r2SCAN predicts that NTa in P6$_3$mc, no. 186 has an average DOS within approximately ±0.2 eV of the Fermi level of 0.175 states/eV per atom. rev-vdW-DF2 predicts that ordered AlP$_{0.5}$As$_{0.5}$ in Cm, no. 8 (+0.5% strain applied along the [100] axis) has a calculated E$_g$^dir of 1.684 eV.